According to r2SCAN+rVV10, GdSb2 (Cmce) has a second-order elastic constant C11 of 155 GPa, a second-order elastic constant C12 of 20.3 GPa, a second-order elastic constant C13 of 34.3 GPa, a second-order elastic constant C22 of 165 GPa, a second-order elastic constant C23 of 36.0 GPa and a second-order elastic constant C33 of 91.0 GPa.

According to r2SCAN, AuRhV (Cmcm) has a mean Bader effective charge QB of V of 0.99 e, a mean Bader effective charge QB of Rh of -0.71 e and a mean Bader effective charge QB of Au of -0.27 e.

At the r2SCAN level, La8RuAu2 (C2/m) shows a bandwidth of hyperbolic dispersion of 0.00 eV and an avg. Im ε_inter for λ from 800 to 2500 nm of 51.

According to r2SCAN+rVV10, Cl4LiLu (P2/c) has a magnitude of the Lu quadrupole coupling constant of 353 MHz and a max. NQR freq. (Lu) of 73.9 MHz.

At the r2SCAN level, CrTi2 (Cmcm) (remark: With all its spins parallel, the crystal lies 50 meV per spin above this order in r2SCAN, which is far less than in the model. So its spins don't follow the model, and none of these values can be relied on) shows a mean Cr spin moment together with the spin it induces in its surroundings of 2.59 μ_B.

According to r2SCAN+rVV10, the 151Eu Mössbauer effect in EuI3Tl (Cmcm) has an isomer shift at Eu nuclei (EuF3 standard) of -13.3 mm/s, a Eu quadrupole interaction eQV_zz of 2.42 mm/s, a Vzz at the Eu nucleus of 1.93 ×10²¹ V/m² and an EFG asymmetry (Eu) of 0.32.

According to r2SCAN, Au5In2Ge (P1) has a heat of formation of -0.07 eV/atom.

At the r2SCAN+rVV10 level, GeSr4Te5 (I4) shows a second-order elastic constant C11 of 83.1 GPa, a second-order elastic constant C12 of 18.1 GPa, a second-order elastic constant C13 of 9.3 GPa, a second-order elastic constant C33 of 84.0 GPa, a second-order elastic constant C44 of 12.3 GPa and a second-order elastic constant C66 of 25.0 GPa.

At the r2SCAN+rVV10 level, Br2GeSr4Te (P2/m) shows a ΔE(VB1–VB2) of 0.46 eV.

At the HSE06 level, Br6Cs2CuMn (P4/nmm) shows a calculated bandgap of 1.16 eV.

According to r2SCAN, AlPt3Si5 (C2/c) has a rigidity modulus of 43.7 GPa, a tensile modulus of 121 GPa, a Poisson's ratio (μ) of 0.38, a mass density of 8.70 g/cm3, an incompressibility K of 169 GPa and an elastic anisotropy (universal index) of 1.4.

At the r2SCAN level, aluminium orthoborate (AlBO3) (Pnma) shows a Vzz at the Al nucleus of 1.51 ×10²¹ V/m², an EFG asymmetry (Al) of 0.69, a magnitude of the Al quadrupole coupling constant of 5.34 MHz, a max. NQR freq. (Al) of 1.49 MHz, a Vzz at the B nucleus of 3.11 ×10²¹ V/m² and an EFG asymmetry (B) of 0.10.